Computed values

| formula | space group | method | mean interatomic distance between lead and its 3 nearest neighbouring atoms [Å] |
|---|---|---|---|
| Pb3S2I2 | C2/m, #12 | r2SCAN | 2.911 |